r2SCAN gives PdNi3Ti2ZrAs4 (space group Pm) a plasma frequency of 0.98 eV, a rms Fermi velocity of 1.90 ×10⁵ m/s, a resistivity times mean free path of 107 ×10⁻¹⁶ Ω m², a lowest plasma frequency of 0.78 eV, a highest plasma frequency of 1.08 eV and a resistivity times mean free path along best axis of 89.7 ×10⁻¹⁶ Ω m².

r2SCAN predicts that IrFe2Ti (space group F-43m) has a plasma frequency of 3.07 eV, a rms Fermi velocity of 3.90 ×10⁵ m/s, a resistivity times mean free path of 24.0 ×10⁻¹⁶ Ω m² and a spin polarisation of current of 68 %.

r²SCAN+rVV10 gives CrCuSrTe3 (space group Cmcm) a plasma frequency of 1.43 eV, a rms Fermi velocity of 3.44 ×10⁵ m/s, a resistivity times mean free path of 88.0 ×10⁻¹⁶ Ω m², a lowest plasma frequency of 0.72 eV, a highest plasma frequency of 1.91 eV and a resistivity times mean free path along best axis of 54.2 ×10⁻¹⁶ Ω m².

r2SCAN gives Zn3NiMg (space group P1) a plasma frequency of 4.71 eV, a rms Fermi velocity of 6.62 ×10⁵ m/s, a resistivity times mean free path of 15.7 ×10⁻¹⁶ Ω m², a lowest plasma frequency of 3.91 eV, a highest plasma frequency of 5.42 eV and a resistivity times mean free path along best axis of 12.7 ×10⁻¹⁶ Ω m².

r2SCAN gives Pt8Rh2Mg (space group C2/m) a plasma frequency of 3.73 eV, a rms Fermi velocity of 2.53 ×10⁵ m/s, a resistivity times mean free path of 10.2 ×10⁻¹⁶ Ω m², a lowest plasma frequency of 3.36 eV, a highest plasma frequency of 4.22 eV and a resistivity times mean free path along best axis of 8.01 ×10⁻¹⁶ Ω m².

r2SCAN predicts that Zr3Hf2ScN6 (space group C2/m) has a plasma frequency of 6.40 eV, a rms Fermi velocity of 8.22 ×10⁵ m/s, a resistivity times mean free path of 10.4 ×10⁻¹⁶ Ω m², a lowest plasma frequency of 5.60 eV, a highest plasma frequency of 6.89 eV and a resistivity times mean free path along best axis of 9.26 ×10⁻¹⁶ Ω m².

r2SCAN gives ordered SrMg2Ga1.5Al0.5 (space group P-4m2) a plasma frequency of 4.78 eV, a rms Fermi velocity of 6.75 ×10⁵ m/s, a resistivity times mean free path of 15.0 ×10⁻¹⁶ Ω m², a lowest plasma frequency of 3.49 eV, a highest plasma frequency of 5.32 eV and a resistivity times mean free path along best axis of 12.2 ×10⁻¹⁶ Ω m².

r2SCAN gives Mn2SrP4 (space group I4/mmm) a plasma frequency of 1.33 eV, a rms Fermi velocity of 1.86 ×10⁵ m/s, a resistivity times mean free path of 57.5 ×10⁻¹⁶ Ω m², a lowest plasma frequency of 0.97 eV, a highest plasma frequency of 1.47 eV and a resistivity times mean free path along best axis of 48.8 ×10⁻¹⁶ Ω m².

r²SCAN+rVV10 predicts that UCuCsS4 (space group P21/m) has a plasma frequency of 2.21 eV, a rms Fermi velocity of 3.73 ×10⁵ m/s, a resistivity times mean free path of 62.5 ×10⁻¹⁶ Ω m², a lowest plasma frequency of 0.05 eV, a highest plasma frequency of 3.80 eV and a resistivity times mean free path along best axis of 22.6 ×10⁻¹⁶ Ω m².

r2SCAN predicts that GaZn11Y (space group C2/m) has a plasma frequency of 5.81 eV, a rms Fermi velocity of 9.62 ×10⁵ m/s, a resistivity times mean free path of 15.0 ×10⁻¹⁶ Ω m², a lowest plasma frequency of 5.19 eV, a highest plasma frequency of 6.85 eV and a resistivity times mean free path along best axis of 11.2 ×10⁻¹⁶ Ω m².

r2SCAN gives Zr2RhIrGe2 (space group Pmc21) a plasma frequency of 2.91 eV, a rms Fermi velocity of 3.02 ×10⁵ m/s, a resistivity times mean free path of 18.3 ×10⁻¹⁶ Ω m², a lowest plasma frequency of 2.55 eV, a highest plasma frequency of 3.32 eV and a resistivity times mean free path along best axis of 15.2 ×10⁻¹⁶ Ω m².

r2SCAN predicts that Al2Ca3Ge2 (space group Immm) has a plasma frequency of 2.61 eV, a rms Fermi velocity of 5.18 ×10⁵ m/s, a resistivity times mean free path of 38.2 ×10⁻¹⁶ Ω m², a lowest plasma frequency of 0.93 eV, a highest plasma frequency of 3.16 eV and a resistivity times mean free path along best axis of 23.1 ×10⁻¹⁶ Ω m².